Computed values

With HSE06 hybrid DFT, we obtain for a F–Fe defect pair (F(i)–Fe(Ga)) in wurtzite GaN (charge -1, spin 5/2, about Cs symmetry, nucleus: Ga with 4 N at 1.94 to 1.96 Å, 3.2 Å from the atom with the most spin, mean of 3 alike) a CQ(⁶⁹Ga) of -2.85 MHz, a ηQ of 0.70, a net spin within the atom's Voronoi cell of 0.008 electrons, a PAW-sphere s spin population of the atom of 0.002 electrons, a Np↑ − Np↓ in the atom's PAW sphere of 0.004 electrons and a d-projected spin magnetization within the atom's PAW sphere of 0.003 electrons.
Calculations on substitutional Ag on the Ga site in β-Ga2O3 (charge -1, spin 1/2, on the Ga site with 6 O at a mean 2.00 Å, about C1 symmetry, nucleus: Ga with 6 O at 1.95 to 2.10 Å, 3.14 Å from the atom with the most spin) with r2SCAN on HSE06 geometries yield a CQ(⁶⁹Ga) of 13.9 MHz and a net spin within the atom's Voronoi cell of -0.002 electrons.